Computed values

Within vdW-DF2, the (10$\bar{1}$0) facet of trigonal Pd-Ni compound PdNi$_2$ (space group P$\bar{3}$m1) (slab thickness = 6.7 Å) is found to have a magnetization M of 0.54 Bohr magnetons per atom.
The (1 1 0) facet of cubic Hf-Fe-Pt-Al compound HfFePtAl (space group F$\bar{4}$3m) (slab thickness = 4.4 Å) was studied in mBEEF, where its work function Φ equals 4.39 eV.
Within BEEF-vdW, a neutral Si vacancy (next to 2 Ir and 7 Ti) in Ti3Ir2Si3 (space group Cmcm) (48-atom cell) is found to have a density of states N(E) averaged over approximately E$_F$ ± 0.4 eV of 0.688 states/eV per atom.
Within HSEsol, tetragonal Zr-Co-Sn compound Zr$_2$Co$_2$Sn (space group P4/mbm) is found to have a density of states N(E) averaged over approximately E$_F$ ± 0.2 eV of 0.335 states/eV per atom.
A neutral P monovacancy (8-fold site) in tetragonal calcium rhodium phosphide (CaRh$_4$P$_3$) (space group P4/mmm) (32-atom simulation cell) was studied in r²SCAN, where its avg. 1NN radial relaxation around the defect (+ outward, − inward) equals 0.021 Å and its maximum change in position of a host atom equals 0.085 Å.
monoclinic Co-Cu-Ni compound Co$_3$CuNi (space group Cm) was studied in LDA (remark: doubtful: it includes the strain energy of another functional's geometry), where its formation enthalpy equals 0.11 eV atom⁻¹.
The (0 0 1) facet of monoclinic Fe-Ir compound Fe$_2$Ir (space group C2/m) (slab thickness = 17.5 Å) was studied in HSE06, where its density of states N(E) averaged over approximately E$_F$ ± 0.2 eV equals 0.396 states/eV per atom, its spin polarization near the Fermi level equals -32.62 % and its largest single-site spin moment (m$_{max}$) equals 3.392 μB.
tetragonal rhodium zinc antimonide (Rh$_4$Zn$_3$Sb) (space group I4/mmm) was studied in PET-OMAD-S (machine-learned potential), where its mean atomic volume equals 13.9 Å3/atom.
The (110) surface of Au3Cu (space group Pmmm) (4.1 Å film) was studied in PBEsol, where its work function Φ equals 5.29 eV.
Within PBEsol, a substitutional Si impurity at the O site in scheelite-type CaMoO$_4$ (substituted fraction x = 1/16) (remark: doubtful: the cell isn't fully relaxed) is found to have a substitutional energy of 6.78 eV.
Within HSE06, orthorhombic yttrium scandium germanide (Y$_3$ScGe$_8$) (space group C222) is found to have a density of states N(E) averaged over approximately E$_F$ ± 0.4 eV of 0.317 states/eV per atom and an excess enthalpy over a mechanical mixture of I41/amd YGe$_2$ and I41/amd ScGe$_2$ of 12.83 meV/atom.
Within HSE12s, a substitutional Al impurity at the Si site (site 4 of 4) in trigonal HfSi$_2$C$_3$ (space group P3m1) (doped with 6.25% aluminum) (remark: doubtful) is found to have a calculated maximum bandgap in the neighbourhood of the Fermi energy of 1.586 eV, a total magnetic moment per cell of 0.000 μB and a largest single-site spin moment (m$_{max}$) of 0.000 μB.